* K₂Se₃Th (C2/m): hybrid DFT (HSE06) calculated VBM–CBM gap 3.48 eV
* B₂C₂Mg (Pnnm): hybrid DFT (HSE06) calculated VBM–CBM gap 2.25 eV
* ordered Cs₁.₅Na₀.₅Se (Ibam): hybrid DFT (HSE06) calculated VBM–CBM gap 2.78 eV
* CeCs₂O₁₂W₃ (R3̄m): hybrid DFT (HSE06) calculated VBM–CBM gap 3.31 eV